Computed values

HfInN2 (space group #123) / RPA@r2SCAN / energy of mixing from HfN and InN in the Fm-3m structure 196.7 meV/atom
Hf3InN4 (space group #221) / RPA@r2SCAN / energy of mixing from HfN and InN in the Fm-3m structure 137.1 meV/atom
HfIn3N4 (space group #221) / RPA@r2SCAN / energy of mixing from HfN and InN in the Fm-3m structure 171.9 meV/atom